Hf₅ZrVSb₂ (Amm2, orthorhombic) by DFT (PBEsol) -> polycrystalline longitudinal sound velocity 3.987 km/s, vt (polycrystal) 2.009 km/s, θD^el 244.6 K
LaY₃PtCu₃ (Pmm2, orthorhombic) by DFT (PBEsol) -> polycrystalline longitudinal sound velocity 3.741 km/s, vt (polycrystal) 1.720 km/s, θD^el 206.7 K
K₄CuAgSbBi (Cm, monoclinic) by DFT (PBEsol) -> polycrystalline longitudinal sound velocity 2.704 km/s, vt (polycrystal) 1.463 km/s, θD^el 151.7 K
CaTi₂In₂Ga₂ (Imm2, orthorhombic) by HSE06 hybrid DFT -> polycrystalline longitudinal sound velocity 4.869 km/s, vt (polycrystal) 2.778 km/s, θD^el 338.3 K
ordered Ba₀.₇₅Ca₀.₂₅O (Pm3̄m, cubic) by rigid-ion Morse (force field) -> polycrystalline longitudinal sound velocity 4.364 km/s, vt (polycrystal) 2.424 km/s, θD^el 299.9 K
Cd3Sn2PbAs3Sb3 (Cm) by DFT (PBEsol) -> polycrystalline longitudinal sound velocity 3.267 km/s, vt (polycrystal) 1.605 km/s, θD^el 170.3 K
V2GeO6 (C2/m) by DFT (PBEsol) -> polycrystalline longitudinal sound velocity 6.521 km/s, vt (polycrystal) 3.346 km/s, θD^el 516.0 K
RuIrO4 (I41md) by DFT (PBEsol) -> polycrystalline longitudinal sound velocity 6.732 km/s, vt (polycrystal) 3.299 km/s, θD^el 505.5 K
SnGeSi₁₄C₄ (Pm, monoclinic) by PET-OMat-S (machine-learned potential) -> polycrystalline longitudinal sound velocity 7.721 km/s, vt (polycrystal) 4.549 km/s, θD^el 583.7 K
NbVNi₆ (P6̄m2, hexagonal) by HSE06 hybrid DFT -> polycrystalline longitudinal sound velocity 6.404 km/s, vt (polycrystal) 3.394 km/s, θD^el 502.1 K
TiVCrMn (F4̄3m, cubic) by MACE-MPA-0 (machine-learned potential) -> polycrystalline longitudinal sound velocity 6.575 km/s, vt (polycrystal) 3.294 km/s, θD^el 469.4 K
KNa₂P (Fm3̄m, cubic) by PET-OMat-S (machine-learned potential) -> polycrystalline longitudinal sound velocity 4.322 km/s, vt (polycrystal) 2.409 km/s, θD^el 276.8 K
ordered Sn₀.₂₅Ge₁.₇₅Te (Cm, monoclinic) by r2SCAN+rVV10 -> polycrystalline longitudinal sound velocity 3.387 km/s, vt (polycrystal) 1.920 km/s, θD^el 207.7 K
In6Ga6As11P (Amm2) by r2SCAN meta-GGA -> polycrystalline longitudinal sound velocity 4.284 km/s, vt (polycrystal) 2.241 km/s, θD^el 250.1 K
ordered Ta₂.₅Nb₀.₅Si₂ (P4/m, tetragonal) by DFT (PBEsol) -> polycrystalline longitudinal sound velocity 5.669 km/s, vt (polycrystal) 3.192 km/s, θD^el 424.1 K
YLu5Ru4Ni2 (I4/mmm) by DFT (PBEsol) -> polycrystalline longitudinal sound velocity 4.164 km/s, vt (polycrystal) 2.215 km/s, θD^el 282.6 K
Sc₆As₄TeS (C2/m, monoclinic) by HSE06 hybrid DFT -> polycrystalline longitudinal sound velocity 5.929 km/s, vt (polycrystal) 3.547 km/s, θD^el 425.9 K
AlGaTeSe₄ (I4̄, tetragonal) by DFT (PBEsol) -> polycrystalline longitudinal sound velocity 3.210 km/s, vt (polycrystal) 2.062 km/s, θD^el 230.2 K
Ti₂WCo (Cmmm, orthorhombic) by r2SCAN meta-GGA -> polycrystalline longitudinal sound velocity 5.321 km/s, vt (polycrystal) 2.725 km/s, θD^el 371.6 K
InAlGa₂As₂Sb₂ (Cm, monoclinic) by PET-OMat-S (machine-learned potential) -> polycrystalline longitudinal sound velocity 4.162 km/s, vt (polycrystal) 2.376 km/s, θD^el 258.1 K
FeRh₂Co (I4̄m2, tetragonal) by DFT (PBEsol) -> polycrystalline longitudinal sound velocity 5.878 km/s, vt (polycrystal) 3.250 km/s, θD^el 467.9 K
MnNi₂Zn (I4/mmm, tetragonal) by DFT (PBEsol) -> polycrystalline longitudinal sound velocity 5.593 km/s, vt (polycrystal) 2.890 km/s, θD^el 427.5 K
Ti₄Pd₂SiGe₃ (Amm2, orthorhombic) by DFT (PBEsol) -> polycrystalline longitudinal sound velocity 6.201 km/s, vt (polycrystal) 3.507 km/s, θD^el 469.0 K
AlGaPSb (Pm) by r2SCAN meta-GGA -> polycrystalline longitudinal sound velocity 5.373 km/s, vt (polycrystal) 3.103 km/s, θD^el 353.5 K